First-principles data

formula	symmetry	system	theory	remark	result
SnPt2Se6	P-3m1	Cl substituting for Se (site 1 of 3), 1 in 24	DFT-PBE	-	N(E) within ~0.4 eV of E$_F$ 0.195 states/eV per atom
Mo2GaC MAX phase	P63/mmc	neutral Mo-on-Ga antisite, 32-atom cell	DFT-r2SCAN	-	N(E) within ~0.4 eV of E$_F$ 0.597 states/eV per atom
GeSiCSn	P3m1	neutral Sn vacancy (site 1 of 3), 36-atom cell	SCAN	-	N(E) within ~0.4 eV of E$_F$ 0.231 states/eV per atom
Pd	Fm-3m	Zn substituting for Pd, 1 in 27	revPBE	doubtful	N(E) within ~0.4 eV of E$_F$ 1.389 states/eV per atom
InAlAsSb	R3m	-	PBE+D3(BJ)	-	N(E) within ~0.4 eV of E$_F$ 0.443 states/eV per atom
HgLiTe	Pnma	-	DFT-PBEsol	-	N(E) within ~0.4 eV of E$_F$ 0.288 states/eV per atom
TiNbCo$_4$	F$\bar{4}$3m	neutral point defect Co$_{\mathrm{Nb}}$, supercell size: 24 atoms	DFT-PBEsol	-	N(E) within ~0.4 eV of E$_F$ 1.470 states/eV per atom; spin polarisation of the electronic states near the Fermi level -15.99 %; max. atomic spin moment m$_s$ 1.180 Bohr magnetons
Hf$_3$VN$_4$	R$\bar{3}$m	point defect Zr$_{\mathrm{Hf}}$ (site 1 of 2), x_Zr = 16.7%	RPBE	-	N(E) within ~0.4 eV of E$_F$ 0.453 states/eV per atom
Ge$_3$C	R3m	point defect P$_{\mathrm{Ge}}$ (site 9 of 12), x_P = 8.33%	r²SCAN+D3(BJ)	-	N(E) within ~0.4 eV of E$_F$ 0.129 states/eV per atom
In$_2$Bi	P6$_3$/mmc	neutral point defect V$_{\mathrm{Bi}}$, supercell size: 36 atoms	DFT-PBEsol	-	N(E) within ~0.4 eV of E$_F$ 0.472 states/eV per atom
Si$_5$C$_3$SnGe	Cm	-	DFT (LDA)	-	N(E) within ~0.4 eV of E$_F$ 0.197 states/eV per atom
Hf$_3$TaSi$_8$	C222	neutral point defect Ta$_{\mathrm{Hf}}$ (next to 4 Hf and 10 Si), supercell size: 24 atoms	DFT (LDA)	-	N(E) within ~0.4 eV of E$_F$ 0.253 states/eV per atom
TaNbC$_2$	P1	-	revPBE	-	N(E) within ~0.4 eV of E$_F$ 0.328 states/eV per atom
Fe$_3$Pt$_4$Ni$_5$	Pmmm	point defect Zn$_{\mathrm{Pt}}$ (site 1 of 2), x_Zn = 25%	DFT-PBEsol	-	N(E) within ~0.4 eV of E$_F$ 0.937 states/eV per atom; spin polarisation of the electronic states near the Fermi level -53.53 %; net spin magnetisation per cell 12.77 Bohr magnetons; max. atomic spin moment m$_s$ 3.003 Bohr magnetons
ZnCdNi$_4$O$_8$	F$\bar{4}$3m	-	DFT-r2SCAN	-	N(E) within ~0.4 eV of E$_F$ 0.434 states/eV per atom; spin polarisation of the electronic states near the Fermi level 99.96 %; max. atomic spin moment m$_s$ 0.942 Bohr magnetons
Si$_7$C$_2$Ge$_5$	R3m	-	GFN1-xTB (tight binding)	-	N(E) within ~0.4 eV of E$_F$ 0.076 states/eV per atom